Formula, Space group, Case, Theory, Result
Mg2LaZn2Sn2, R-3m, -, MACE-MPA-0 (machine-learned potential), V/N 23.0 A^3/atom
Zr2Pt2GaBi, I-42d, "(110) surface, 11.2 Å film", hybrid DFT (HSE06), CBM depth below vacuum 3.86 eV
lead titanium niobium oxide Pb2TiNbO6, P4/mmm, "Ru_Ti, substitution level 1/4", hybrid DFT (HSE06), substitutional energy 4.42 eV
palladium fluoride Pd2F5, P-1, -, DFT-PBEsol, density of electronic states g(E) within roughly 0.4 eV on either side of the Fermi level 0.497 states/eV per atom